CdHg2S5SeZn3 (Cm, #8) by DFT (PBEsol) -> E_form -0.55 eV atom⁻¹
Cu2O3Sr (Cmmm, #65) by DFT (PBEsol) -> N(E) within ~0.4 eV of EF 0.301 states/eV per atom
CdPb4STe4 (R-3m, #166) by DFT (PBEsol) -> bulk modulus 50 GPa
Cl6GeK2Zn (R3, #146) by DFT (PBEsol) -> me* 0.81 mₑ
K2Se4TlV (I-42m, #121) by AM05 -> directionally averaged hole effective mass (harmonic mean) 0.965 mₑ
Al5As2P3 (Imm2, #44) by DFT (PBEsol) (remark: without LO-TO splitting) -> ω_max(Γ) 436 cm-1
As2Ga4NP (P3m1, #156) by HSE06 hybrid DFT -> calculated VBM–CBM gap 0.00 eV
BaSrGa2 (P4/mmm) by HSE06 hybrid DFT -> calculated VBM–CBM gap 0.00 eV